Calculated properties

compound  case  method  remark  initial-state chemical shift of the O 1s binding energy from its mean in the defect-free film [eV]  defect-induced initial-state shift in the O 1s binding energy of the same atom [eV]
amorphous InGaZnO4 quenched at 3 K/ps  O atom (bonded to 1 In, 2 Ga and 1 Zn; 2.52 Å from the defect) at an O vacancy holding one H (charge +1; as H on metal; the missing O was bonded to 1 In, 1 Ga and 2 Zn; nearest metals Zn at 1.7 Å, Zn at 1.8 Å, Ga at 2.1 Å, In at 3.0 Å and Zn at 3.2 Å)  r2SCAN  not checked against measurements; a learned potential made the glass; includes a lasting rearrangement of the glass; without the cell's charged background, about 0.2 eV higher per unit of positive charge; with the core hole its sign may differ  0.27  0.14